When interstitial lithium near the interface between amorphous HfO2 and the underlying amorphous In3GaZn2O8 (0.3 Å into the amorphous In3GaZn2O8 from interface 2, bonded to 4 O + 1 Zn at charge +1) is calculated with hybrid DFT (HSE06) (remark: one site in one model; shallow levels aren't counted), the only stable charge state within the gap of amorphous In3GaZn2O8 is 1 e.